Simulation summary

According to TM, Hf6CdBi2 in #189 (remark: doubtful: it includes the strain energy of another functional's geometry) has an energy of formation of -0.10 eV/atom.
At the DFT-LDA level, Ti4CdSiC2 in #187 shows an energy of formation of -0.75 eV/atom.
According to DFT (r2SCAN), CSi4 in #44 (biaxially strained by +3% in the (001) plane) has a longest distance from C to its first shell of neighbours of 2.068 Å and a strain normal to the (001) plane of -2.125 %.
According to hybrid DFT (HSE06), Zr2RhNiCu2In2 in #115 (remark: doubtful: it includes the strain energy of another functional's geometry) has an energy of formation of -0.50 eV/atom.
According to DFT (r2SCAN), Ti3TaNb2GeSi2 in #46 has an energy of formation of -0.67 eV/atom.
At the HISS level, Ca3BeN2O in #123 (remark: without LO-TO splitting) shows a top optical phonon of 1295 cm-1.
According to hybrid DFT (HSE06), NbCr3Al2C2 in #156 (biaxially strained by -1% in the (0001) plane) has a volume of 11.5 Å³/atom.
At the PET-OMat-S (machine-learned potential) level, CsKZn2P2 in P-3m1 (on the lattice of CsKZn2As2) shows a shear modulus (Hill average) of 19.80 GPa, a Young's modulus (Hill average) of 44.92 GPa, an elastic constant C11 of 65.30 GPa, an elastic constant C12 of 5.69 GPa, an elastic constant C13 of 2.81 GPa and an elastic constant C33 of 37.82 GPa.
At the AM05 level, Ba4SnBr10 in I4/m shows a hole mass (harmonic mean over directions) of 1.732 m_e.
At the DFT (r2SCAN) level, Ca5Pt4 in C2/m (remark: doubtful: the k-mesh, or the interpolation on it, may be too coarse) shows a density of states within about 0.2 eV of the Fermi level of 0.256 states/eV per atom.
At the DFT (PBEsol) level, Sc5GeTe4 in #87 ([100], [001] shear strain component = +4.5%) shows a density of states within about 0.2 eV of the Fermi level of 0.614 states/eV per atom, an energy relative to the unstrained cell of 3.950 meV/atom and a shear stress of 1.164 GPa.
At the HSE12s level, MnFePtCo in #44 (-2.4% [100] uniaxial strain) (remark: doubtful: it relaxed to a cell whose proportions differ from the given one's by over 8%) shows a calculated band gap of 0.00 eV.